Calculated properties

Q: What does DFT-HSE06 give for Nd3NSe3 (Pnma) (remark: 4f levels left out)?
A: The calculated band gap is 1.73 eV.